First-principles data

| formula | space group | system | theory | result |
|---|---|---|---|---|
| LaYSbO₂ | I4mm, tetragonal | - | GGA-PBEsol | near-Fermi-level density of states (DOS, window half-width ≈ 0.4 eV) 0.161 states/eV per atom |
| W₄C₃Si | P6₃/mmc, hexagonal | In at the Si position (In_Si), In doping level: 16.7% | HSE | near-Fermi-level density of states (DOS, window half-width ≈ 0.4 eV) 0.385 states/eV per atom |
| LaNi₃Cu₂ intermetallic | P6/mmm, hexagonal | neutral vacant Cu site (Va_Cu), simulation box of 36 atoms | HSE12s | near-Fermi-level density of states (DOS, window half-width ≈ 0.4 eV) 0.351 states/eV per atom |
| NbRu₂RhAl₂ intermetallic | P4mm, tetragonal | Au at the Ru position (Au_Ru) (8-fold site), substitution level 1/8 | HSE | near-Fermi-level density of states (DOS, window half-width ≈ 0.4 eV) 0.328 states/eV per atom |
| Ta₇In intermetallic | Cmmm, orthorhombic | Hg at the In position (Hg_In), Hg doping level: 25% | r²SCAN | near-Fermi-level density of states (DOS, window half-width ≈ 0.4 eV) 0.791 states/eV per atom |
| Cu₈LiZn₅ intermetallic | C2/m, monoclinic | - | HSE | near-Fermi-level density of states (DOS, window half-width ≈ 0.4 eV) 0.215 states/eV per atom |
| TiCo₇Al₈ intermetallic | Fd3̄m, cubic | pair in the far arrangement | BEEF-vdW | near-Fermi-level density of states (DOS, window half-width ≈ 0.4 eV) 0.591 states/eV per atom; spin polarization P close to the Fermi level 29.54 %; total spin moment per cell 4.702 μB; max. atomic spin moment m_s 0.764 μB |
| HfTa₃Si₂ (hafnium tantalum silicide) | Fmm2, orthorhombic | neutral vacant Hf site (Va_Hf), simulation box of 36 atoms | MS0 | near-Fermi-level density of states (DOS, window half-width ≈ 0.4 eV) 0.548 states/eV per atom |
| Au₂Ag₇InSn₂ intermetallic | Amm2, orthorhombic | - | TPSS | near-Fermi-level density of states (DOS, window half-width ≈ 0.4 eV) 0.308 states/eV per atom |
| Ni3N | P6322 | - | GGA-PBEsol | near-Fermi-level density of states (DOS, window half-width ≈ 0.4 eV) 0.703 states/eV per atom |
| Sc2HfIr9 | P4/mmm | - | r2SCAN+rVV10 | near-Fermi-level density of states (DOS, window half-width ≈ 0.4 eV) 0.835 states/eV per atom |
| Ti₄Ta₄C₇N | Fdd2, orthorhombic | pair in the far arrangement | vdW-DF3-opt2 | near-Fermi-level density of states (DOS, window half-width ≈ 0.4 eV) 0.302 states/eV per atom |
| Ca₃Ni₄Si₄N₃ | I4/mmm, tetragonal | Al at the Si position (Al_Si) (site 1 of 2), Al doping level: 25% | HSE03 | near-Fermi-level density of states (DOS, window half-width ≈ 0.4 eV) 0.183 states/eV per atom |
| Mg₂Y₃Sc intermetallic | P4/mmm, tetragonal | - | HSEsol | near-Fermi-level density of states (DOS, window half-width ≈ 0.4 eV) 0.988 states/eV per atom |
| orthorhombic CaMoO₃ | - | Sb at the Mo position (Sb_Mo), substitution level 1/8 | GGA-PBEsol | near-Fermi-level density of states (DOS, window half-width ≈ 0.4 eV) 0.414 states/eV per atom |
| ordered ZnCuSn₁.₅Si₀.₅P₄ | C2, monoclinic | - | WC | near-Fermi-level density of states (DOS, window half-width ≈ 0.4 eV) 0.366 states/eV per atom |
| ordered Hf₀.₇₅Ti₀.₂₅Te₂ | R3̄m, rhombohedral | - | MS-B86bl | near-Fermi-level density of states (DOS, window half-width ≈ 0.4 eV) 0.292 states/eV per atom |
| ZrRhP | Pnma | Fe substituting for Rh, 1 in 8 | GGA-PBEsol | near-Fermi-level density of states (DOS, window half-width ≈ 0.4 eV) 0.377 states/eV per atom |
| Fe₂CoSn₃ intermetallic | Cmmm, orthorhombic | - | BLYP | near-Fermi-level density of states (DOS, window half-width ≈ 0.4 eV) 0.865 states/eV per atom; spin polarization P close to the Fermi level -42.47 %; max. atomic spin moment m_s 1.396 μB |
| Zr₃PtPd₂Al₃ intermetallic | P31m, trigonal | - | optB88-vdW | near-Fermi-level density of states (DOS, window half-width ≈ 0.4 eV) 0.696 states/eV per atom |
| Ti₄InBiN₂ (titanium indium bismuth nitride) | P6̄m2, hexagonal | P at the N position (P_N), substitution level 1/8 | r2SCAN+rVV10 | near-Fermi-level density of states (DOS, window half-width ≈ 0.4 eV) 0.632 states/eV per atom |
| Ti₃Nb₂Al₂C₃ (titanium niobium aluminum carbide) | R3̄m, rhombohedral | neutral C self-interstitial (Cᵢ), simulation box of 40 atoms | r²SCAN | near-Fermi-level density of states (DOS, window half-width ≈ 0.4 eV) 0.363 states/eV per atom |
| TiRh4Zn2Ge | P4/mmm | - | r2SCAN+SOC | near-Fermi-level density of states (DOS, window half-width ≈ 0.4 eV) 0.319 states/eV per atom |
| AlB2-type MnB₂ | - | Mg at the Mn position (Mg_Mn), substitution level 1/8 | DFT-LDA | near-Fermi-level density of states (DOS, window half-width ≈ 0.4 eV) 0.264 states/eV per atom; spin polarization P close to the Fermi level 8.03 %; total spin moment per cell 3.89 μB; max. atomic spin moment m_s 2.926 μB |